Simulation summary

| formula | method | distance to the nearest Zr atom (at the easiest hop's saddle) [Å] | height above the clean surface's outermost atom (at the easiest hop's saddle) [Å] | magnitude of its Hirshfeld spin moment (at the easiest hop's saddle) [μB] |
|---|---|---|---|---|
| individual N atom on the (0001) surface of Zr | DFT-PBEsol | 2.06 | 0.79 | 0.00 |